Computed values

Calculations on the (10-10) surface of CaMgAl (P-62m) (13.5 Å thick film) with WC yield an electron work function of 2.37 eV. With r2SCAN+rVV10, we obtain for substitutional arsenic on the sulfur site (As_S) (site 3 of 3) in Pb6S5Se (Pmmm) (substituted fraction x = 1/10) a substitution energy E_sub of 1.91 eV. With r2SCAN+rVV10+SOC, we obtain for the (110) surface of Sc3In2Te6 (C2/m) (11.9 Å thick film) a VBM depth below vacuum of 4.81 eV. Calculations on substitutional silicon on the phosphorus site (Si_P) (next to 1 Al and 3 Ga) in Ga7AlN6P2 (Cm) (substituted fraction x = 1/4) with DFT-PBEsol yield a near-Fermi-level density of states (DOS, window half-width ≈ 0.4 eV) of 0.049 states/eV per atom. Calculations on Ca4AgAu3Pb8 (I-42m) with PET-OMat-S (machine-learned potential) (remark: doubtful: it relaxed to a cell whose proportions differ from the given one's by over 8%) yield a polycrystalline transverse sound velocity of 1.096 km/s and an elastic Debye temperature θD of 122.2 K. Calculations on Hf2TiSiC4 (P3m1) with optB88-vdW (remark: doubtful: it includes the strain energy of another functional's geometry) yield an E_f of -0.29 eV/atom. Calculations on Ni3Al3Ga (R-3m) with vdW-DF3-opt1 yield a near-Fermi-level density of states (DOS, window half-width ≈ 0.4 eV) of 0.430 states/eV per atom. Calculations on substitutional arsenic on the sulfur site (As_S) (site 3 of 4) in niobium disulfide (NbS2) (P-6m2) (substituted fraction x = 1/24) with DFT-r2SCAN yield a near-Fermi-level density of states (DOS, window half-width ≈ 0.4 eV) of 0.698 states/eV per atom.